Simulation summary

| crystal | symmetry | case | functional | result |
|---|---|---|---|---|
| tetragonal pentatungsten trisilicide | I4/mcm | vacancies created by randomly removing W atoms, 6.2 defects per 100 lattice sites, i.e. 10% of the W sublattice | GGA-PBEsol | typical distance from Si to the nearest Si 3.14 Å; typical distance from Si to the nearest W 2.50 Å; typical distance from W to the nearest W 2.69 Å |
| Mo | Im-3m | randomly placed Si atoms on Mo sites, 6.0 per 100 lattice sites | GGA-PBEsol | typical distance from Si to the nearest Si 3.28 Å; typical distance from Si to the nearest Mo 2.67 Å; typical distance from Mo to the nearest Mo 2.67 Å |
| tetragonal ditantalum silicide | I4/mcm | Si randomly substituted for Ta, 6.2 defects per 100 lattice sites, i.e. 9% of the Ta sublattice | GGA-PBEsol | typical distance from Si to the nearest Si 2.48 Å; typical distance from Si to the nearest Ta 2.59 Å; typical distance from Ta to the nearest Ta 2.82 Å |
| cubic trimolybdenum silicide | Pm-3n | Si randomly substituted for Mo, 3.1 defects per 100 lattice sites, i.e. 4% of the Mo sublattice | GGA-PBEsol | typical distance from Si to the nearest Si 3.70 Å; typical distance from Si to the nearest Mo 2.69 Å; typical distance from Mo to the nearest Mo 2.42 Å |